[r2SCAN] AgCuCdSnSe₂S₂ in P4̄, No. 81, 2 + 2 superlattice: onset of strong absorption (10 per μm) = 1.256 eV, reflectance at 589 nm = 21.06 %, refractive index at 589 nm = 2.389, extinction coefficient at 589 nm = 0.788, refractive index at 193 nm = 2.119, extinction coefficient at 193 nm = 1.730
[SevenNet-0 (machine-learned potential)] ScInN₂ in Pmn2₁, No. 31, 2 + 2 superlattice: bulk modulus = 129 GPa
[r2SCAN+rVV10] HfCr₂ in Fd3̄m, No. 227: volume = 15 Å³/atom
[LDA] In₂GaAlSb₄ in Cm, No. 8: volume = 31 Å³/atom
[PBEsol] CdHgZn4Se2Te4 in C222, 1 + 1 superlattice: energy of formation = -0.3 eV/atom
[SevenNet-0 (machine-learned potential)] LuScCu₂Si₂ in P3̄m1, No. 164, 1 + 1 superlattice: volume = 17 Å³/atom
[GW (G0W0 from r2SCAN)] SrCaO2 in P-3m1, 3 + 3 superlattice: theoretical band gap = 5.2 eV
[r2SCAN] AuZn2 in Fm-3m: density of states within about 0.4 eV of the Fermi level = 0.345 states/eV per atom
[HSE06] NiPtO4 in P-3m1, 4 + 4 superlattice (remark: doubtful: it includes the strain energy of another functional's geometry): energy of formation = -0.5 eV/atom
[SevenNet-l3i5+D3(BJ) (machine-learned potential)] chalcopyrite CdSiP₂: energy of formation = -0.2 eV/atom; vs measured: formation enthalpy -108.8 kJ/mol
[PBEsol] KNaTe in P4/nmm, No. 129 (remark: doubtful: the k-mesh, or the interpolation on it, may be too coarse): reflectance at 589 nm = 20.04 %, refractive index at 589 nm = 2.615, extinction coefficient at 589 nm = 0.119
[PBEsol] CuCNSe in R3m, No. 160: volume = 19 Å³/atom
[rev-vdW-DF2] In₂O, freestanding sheet: work function = 4.4 eV
[PET-OMAD-S (machine-learned potential)] AlB₂ in P6/mmm, No. 191: shear modulus (Hill average) = 104.8 GPa, Young's modulus (Hill average) = 264.5 GPa, elastic constant C11 = 564.4 GPa, elastic constant C12 = 97.28 GPa, elastic constant C13 = -0.44 GPa, elastic constant C33 = 394.0 GPa; vs measured: Young's modulus 412 GPa
[mBEEF] Pt2Mo-type MoNi₂: volume = 12 Å³/atom
[LDA] BaSrAu₂P₂ in Pmm2, No. 25, 2 + 2 superlattice (remark: doubtful: it includes the strain energy of another functional's geometry): energy of formation = -0.8 eV/atom
[HSE06] Mo₂CoCu in Pmm2, No. 25: density of states within about 0.4 eV of the Fermi level = 0.560 states/eV per atom
[PBEsol] Ru₂BC in P6̄m2, No. 187, 1 + 1 superlattice: theoretical band gap = 0.0 eV
[SevenNet-l3i5 (machine-learned potential)] MoPd2 in I4/mmm: shear modulus (Hill average) = 50.07 GPa, Young's modulus (Hill average) = 137.4 GPa, elastic constant C11 = 298.2 GPa, elastic constant C12 = 97.99 GPa, elastic constant C13 = 148.0 GPa, elastic constant C33 = 233.3 GPa
[PBEsol] Ni2AlSi2 in P-3m1: energy of formation = -0.5 eV/atom
[MACE-MPA-0 (machine-learned potential)] Pt₂SnGeO₂ in Pc, No. 7, 1 + 1 superlattice: elastic Debye temperature = 259.9 K
[r2SCAN] CeAuSbBi in Pmm2, No. 25: net moment = 0.2 μB/atom
[PBEsol] GeO₂ in I4₁/amd, No. 141: density = 5.508 g/cm³, mean distance to the nearest neighbour = 1.878 Å, lattice constant a = 3.722 Å, lattice constant c = 9.106 Å, mean distance from Ge to its 6 nearest neighbours = 1.895 Å; vs measured: GeO2 (phase not stated): density 4.228 g/cm³ (given as specific gravity)
[PBEsol] CaMgSbH in P6̄m2, No. 187: hole mass (harmonic mean over directions) = 0.275 m_e, shear modulus (Hill average) = 19.84 GPa, Young's modulus (Hill average) = 52.33 GPa, highest zone-centre vibration of the computed cell = 779.7 cm⁻¹, Poisson's ratio (Hill average) = 0.319, longitudinal speed of sound in a polycrystal = 4.393 km/s